DFT results

| Compound | Space group | Theory | Formation energy [eV per atom] |
|---|---|---|---|
| Zn₂AuO₃ | C2/m | r2SCAN | -1.10 |